Computed values

an unsupported 12-cation-layer (001) slab cleaved from ferroelectric o-ZrO$_{2}$ (Pca21) (polar c axis, OH⁻ groups added to the positive face and H⁺ ions to the negative face, 1 of each per 27 Å² surface cell) was studied in r²SCAN+rVV10 (remark: not checked against measurements), where its mean bond length in cation layer 7 (counted from the polarization's positive face) equals 2.149 Å, its mean bond length in cation layer 8 (counted from the polarization's positive face) equals 2.149 Å, its mean bond length in cation layer 9 (counted from the polarization's positive face) equals 2.149 Å, its mean bond length in cation layer 10 (counted from the polarization's positive face) equals 2.149 Å, its mean bond length in cation layer 11 (counted from the polarization's positive face) equals 2.148 Å and its mean bond length in cation layer 12 (counted from the polarization's positive face) equals 2.110 Å.

Within r²SCAN+rVV10, a free-standing (101) film of 8 cation layers cut from polar orthorhombic (Pca21) HfO2 (polar axis c, with 3 × (O replaced by NH) on each face per 36 Å² cell) (remark: not checked against measurements; it may have no barrier to the lower form; only metastable) is found to have a mean bond length in cation layer 7 (counted from the polarization's positive face) of 2.135 Å and a mean bond length in cation layer 8 (counted from the polarization's positive face) of 2.085 Å.

a free-standing (011) film of 8 cation layers cut from polar orthorhombic (Pca21) Hf0.5Zr0.5O2 (polar axis c, Hf and Zr in alternate planes, with 1 H2O taken up on each face per 37 Å² cell) was studied in r²SCAN+rVV10 (remark: not checked against measurements; it may have no barrier to the lower form; only metastable), where its mean bond length in cation layer 7 (counted from the polarization's positive face) equals 2.128 Å and its mean bond length in cation layer 8 (counted from the polarization's positive face) equals 2.093 Å.